Computed values

Compound & Space group & System & Method & Remark & Result \\
\hline
AlGa2InO6 & Cm & (010) in-plane biaxial strain of -1% & DFT (PBE) & doubtful & directionally averaged hole effective mass (harmonic mean) 1.855 m₀ \\
Zr2Hf3S3Se7 & P3m1 & - & r2SCAN+D3(BJ) & - & directionally averaged hole effective mass (harmonic mean) 0.295 m₀ \\
HfAl2SrO6 & P4/mmm & - & PBE+U & - & directionally averaged hole effective mass (harmonic mean) 0.824 m₀ \\
elpasolite Cs2LiLaCl6 & Fm-3m & +2.25% shear strain between [001] and [110] & vdW-DF-cx & doubtful & directionally averaged hole effective mass (harmonic mean) 1.799 m₀ \\
Sn9Ge3O16 & C222 & on the lattice of Sn9Pb3O16 & DFT (PBEsol) & doubtful & directionally averaged hole effective mass (harmonic mean) 1.421 m₀ \\
Zn4MgS3Se2 & R3m & (0001) in-plane biaxial strain of -2.4% & vdW-DF-cx & - & directionally averaged hole effective mass (harmonic mean) 0.370 m₀; elastic strain energy 9.688 meV per atom; average in-plane stress (σxx + σyy)/2 (tensile > 0) -3.031 GPa \\
ScSbSe2Te & R3m & - & LAK & - & directionally averaged hole effective mass (harmonic mean) 0.624 m₀ \\
ordered Hf0.75Zr0.25O2 & Amm2 & [010] axis strained uniaxially by -0.8% & DFT (PBE) & doubtful & directionally averaged hole effective mass (harmonic mean) 1.191 m₀ \\
NbTaLi2O6 & C2 & - & DFT (PBEsol) & doubtful & directionally averaged hole effective mass (harmonic mean) 1.434 m₀ \\
Al2Ga2AsP3 & Fmm2 & [010] axis strained uniaxially by +2% & PBE+D4 & - & directionally averaged hole effective mass (harmonic mean) 0.254 m₀; elastic strain energy 3.088 meV per atom; σ (uniaxial, tension positive) 2.418 GPa \\
YCuSe2 & P21/c & +1.5% biaxial strain in the (100) plane & DFT (PBEsol) & - & directionally averaged hole effective mass (harmonic mean) 0.283 m₀; elastic strain energy 3.524 meV per atom; average in-plane stress (σxx + σyy)/2 (tensile > 0) 1.860 GPa \\
Y2MgTe4 & P-6m2 & (0001) in-plane biaxial strain of +2% & DFT-LDA & - & directionally averaged hole effective mass (harmonic mean) 0.722 m₀; elastic strain energy 6.898 meV per atom; average in-plane stress (σxx + σyy)/2 (tensile > 0) 1.393 GPa \\
RbKCa2F6 & Fm-3m & - & r2SCAN meta-GGA & doubtful & directionally averaged hole effective mass (harmonic mean) 3.710 m₀ \\
Na3In2CoO6 & C2/m & - & DFT (PBEsol) & doubtful & directionally averaged hole effective mass (harmonic mean) 4.488 m₀ \\
GeTe & - & sheet & DFT-LDA & - & directionally averaged hole effective mass (harmonic mean) 0.091 m₀ \\
Al2Ga3InN6 & Cm & (001) in-plane biaxial strain of +1% & DFT (PBE) & - & directionally averaged hole effective mass (harmonic mean) 0.580 m₀; elastic strain energy 2.237 meV per atom; average in-plane stress (σxx + σyy)/2 (tensile > 0) 3.049 GPa \\